Computed values

Calculations on BeThN₂ in Cmcm with r2SCAN meta-GGA yield a density ρ of 9.47 g/cm3 and an E_coh per atom of 6.39 eV atom⁻¹. Experiment gives BeThN2 (hexagonal) a density of 9.464 g/cm³ (X-ray density).